First-principles data

LAK on r2SCAN geometries gives an In atom (bonded to 5 O at 2.05 to 2.64 Å) in amorphous InGaZnO4 of low density (5.24 g/cm³) (defect-free, quenched sample 4) (remark: such values missed their lab check, which had only other elements; a learned potential made the glass; the sign means little, as η is near 1) a ¹¹⁵In nuclear quadrupole coupling constant (C_Q) of -212 MHz.